Computed values

With r²SCAN, we obtain for CsPtTl in Pnma, No. 62 an atomic volume of 30.1 Å^3/atom.